{"compound": "Si(100)-(2×1), with one Cl on each dimer atom", "system": "surface Si atom (bonded to Cl and Si, and to 2 O of the adsorbate; 1.3 Å below the adsorbate-free surface's top heavy atom; one of 2 alike) beside reacted RuO4 (split into Ru (on Si) and 4 × O (on Si)), coverage 0.85 per nm²", "method": "r²SCAN ΔSCF on r²SCAN+rVV10 geometries", "remark": "its lab check passed, but had no case like this; other products may be lower", "core-level Si 2p3/2 binding energy (from the vacuum level of the adsorbate-free surface, calibrated to one measured line) [eV]": 107.87, "core-level Si 2p3/2 binding-energy shift (relative to the substrate's own line) [eV]": 2.95, "initial-state part of the Si 2p3/2 shift (relative to the substrate's own line) [eV]": 2.02, "final-state (screening) part of the Si 2p3/2 shift (relative to the substrate's own line) [eV]": 0.93}